## CoPd₂ (100) surface [#12], film thickness 4.8 Å
DFT-PBEsol results
workfunction: 4.92 eV

## half-Heusler NiMnSb (110) surface, film thickness 8.2 Å
DFT (LDA) results
workfunction: 4.39 eV

## MgYRh (001) surface [#62], film thickness 12.7 Å
r²SCAN+SOC results
workfunction: 3.12 eV

## TiTa₈ (110) surface [#139], film thickness 13.9 Å
vdW-DF results
workfunction: 4.30 eV

## VRh (110) surface [#123], film thickness 15.3 Å
BEEF-vdW results
workfunction: 4.74 eV

## Sr₃Mg₂Au₃Sn (010) surface [#38], film thickness 6.7 Å
r²SCAN+SOC results
workfunction: 2.71 eV

## PtNiAgAl3 [P3m1], (11-20) surface, 4.3 Å film
DFT-PBEsol results
workfunction: 4.57 eV

## Pt3Au [Pmmm], (110) surface, 6.9 Å film
DFT-PBEsol results
workfunction: 5.78 eV